Computed values

| Crystal | Symmetry | System | Theory | Result |
|---|---|---|---|---|
| Ti₄Ta₂PtAu₃C₄ | R3̄m | - | r2SCAN | magnetic moment 0.00 μB/atom |
| Ca₂La₃Ge₃(101̄0) surface | P6₃/mcm | - | r2SCAN | surface energy 0.90 J/m2 |
| Nb₁₂Si₁₁B | Amm2 | - | r2SCAN | density 6.61 g/cm³; energy above competing phases 68 meV/atom; cohesive energy 6.21 eV/atom; states at Fermi level 0.45 per eV per atom |
| LiSr2Mg2GaN4 | P21/m | - | r2SCAN | formation energy -0.81 eV/atom |
| Ni5SiBi | Cmcm | - | LDA | formation energy -0.31 eV/atom |
| B₉C₃N₈ | R3̄m | V(N)×, under nitrogen-rich conditions | r2SCAN | formation energy 6.42 eV |
| Mn₃SnSb | C2/m | - | r2SCAN | magnetic moment 0.00 μB/atom |
| Cu₂Ga(112̄0) surface | R3m | - | PBEsol | work function 4.74 eV |
| CsRbC₂O₄ | Pmc2₁ | - | derived from HSE06, and from the study of self-trapping (r²SCAN+rVV10, with the carrier's self-interaction removed), with any spin-orbit correction | calculated band gap, with any spin-orbit shift, less the depth of the self-trapped hole's level 1.62 eV |
| HgZnTe2 | I-42d | neutral Zn vacancy | r²SCAN+rVV10 | change of the net moment by a vacancy 0.00 μB |
| MnGaO₃ | Ibca | - | r2SCAN | density 5.63 g/cm³; energy above competing phases 10 meV/atom; cohesive energy 4.99 eV/atom |
| Al4As2Se3 | Imm2 | - | HSE06 | calculated least direct gap 2.15 eV; calculated band gap with spin-orbit coupling 2.14 eV |